crystal  space group  system  functional  result  observed
CoP3 skutterudite  -  -  r2SCAN meta-GGA  r2SCAN full-QHA average linear CTE at room temperature 6.0 ppm/°C; absolute ratio of negative- to positive-Grüneisen mode contributions to thermal expansion at room temperature, calculated with r²SCAN 0.0 %  -
rhombohedral NaScS2  R-3m  carriers: holes  PBEsol, with HSE06's band energies  percentage of hole resistivity due to acoustic phonon scattering (rounded to the nearest 5%) 0.0 %; hole density-of-states effective mass (HSE06 bands) 0.98 m_0  -
NbO2(ClO2)  C2  -  r2SCAN, of the electrons alone, at long wavelengths  Δn 0.237; refraction index 2.051  -
monoclinic Ti2O3(OH)2·2H2O  C2/m  -  r2SCAN+rVV10  crystallographic density Dx 2.82 g cm⁻³; energy above the convex hull of competing phases 31 meV/atom; crystal binding energy relative to isolated atoms 4.88 eV/atom  -
cubic Zn(CN)2  P-43m  -  HSE06 hybrid DFT  V/N 20.9 Å³ per atom  -
tetragonal Lu4RuTe2  I4/mcm  -  r2SCAN+rVV10  crystallographic density Dx 9.23 g cm⁻³; crystal binding energy relative to isolated atoms 5.26 eV/atom; D(EF) 0.384 per eV per atom  -
RbNi3Se4  P6/mmm  -  r2SCAN meta-GGA  net magnetic moment μ 0.00 μB per atom  -
Cs2HfCl6  P63mc  -  r2SCAN meta-GGA  electronic part of the relative permittivity at the r²SCAN level 2.82  -
hexagonal CaPtP  P-6m2  -  DFT (PBEsol)  V/N 19.5 Å³ per atom  -
triclinic CaP3  P-1  -  r2SCAN meta-GGA  crystallographic density Dx 2.72 g cm⁻³; energy above the convex hull of competing phases -25 meV/atom; crystal binding energy relative to isolated atoms 3.81 eV/atom; D(EF) 0.00 per eV per atom  -
rhombohedral RbSbTe2  R-3m  temperature: 300  PET-OMAD, anharmonic (SCPH), on a structure that the potential relaxed and DFT didn't  minimum static SCPH frequency in the supercell at room temperature with a machine-learning interatomic potential 24 cm^-1; lowest static phonon frequency among unit-cell-doubling modes at room temperature from SCPH using a machine-learning interatomic potential 24 cm^-1; static frequency of the lowest Γ-point optical phonon, if polar, at room temperature from SCPH with a machine-learned potential 53 cm^-1; σ^A(300 K) from SCPH using an ML potential 0.35; vibrational free energy F_vib at room temperature (SCPH, ML potential) -81.8 meV/atom; temperature above which the structure is dynamically stable by SCPH with a machine-learning interatomic potential 0.0 K  -
sphalerite-type CdTe  -  temperature: 300, bands: hse06, carriers: electrons, doping: 19  derived from HSE06 and from r2SCAN's bands fitted to HSE06's (with spin-orbit coupling)  calculated band-gap energy (incl. SOC) 1.19 eV  band gap = 1.5 eV (bulk)
CsCl-type Mg0.5Hg0.5  -  -  r2SCAN meta-GGA  crystallographic density Dx 9.09 g cm⁻³; crystal binding energy relative to isolated atoms 1.31 eV/atom; D(EF) 0.311 per eV per atom  -
hexagonal CaLaO(BO3)  P-62m  -  HSE06 hybrid DFT  calculated Eg (direct) 4.89 eV  -
wurtzite BeS  P63mc  -  r2SCAN meta-GGA  crystallographic density Dx 2.36 g cm⁻³; crystal binding energy relative to isolated atoms 4.59 eV/atom  BeS (F-43m): cohesive energy = 199.7 kcal/mol; BeS (ZnS type, F-43m): density = 2.36 g/cm³
orthorhombic ErSc3O6  Ibca  -  DFT (PBEsol)  static εr 16.8  -
hexagonal SrCuSb  P-6m2  -  r2SCAN meta-GGA  crystallographic density Dx 5.73 g cm⁻³; energy above the convex hull of competing phases 35 meV/atom; crystal binding energy relative to isolated atoms 3.55 eV/atom; D(EF) 0.20 per eV per atom  -
rhombohedral Rb2KAu3Sb2  R-3m  -  r2SCAN, of the electrons alone, at long wavelengths  Δn 0.277; refraction index 2.885  -
Ba(OH)Cl  P63mc  -  r2SCAN+rVV10  bulk modulus K 35 GPa  -
Li4Be2GeSi  P-6m2  -  r2SCAN meta-GGA  E_form -0.26 eV/atom  -
cubic perovskite KOsO3  -  -  r2SCAN meta-GGA  E_form -1.44 eV/atom  -
orthorhombic Na3TcO2N2  Fmm2  -  r2SCAN+rVV10  crystallographic density Dx 3.00 g cm⁻³; crystal binding energy relative to isolated atoms 4.25 eV/atom  -
LiPdH2  I41/amd  -  r2SCAN meta-GGA  crystallographic density Dx 5.85 g cm⁻³; crystal binding energy relative to isolated atoms 2.98 eV/atom; D(EF) 0.077 per eV per atom  -
LiBaAuBiP  P4/nmm  -  DFT (PBE)  E_form -0.71 eV/atom  -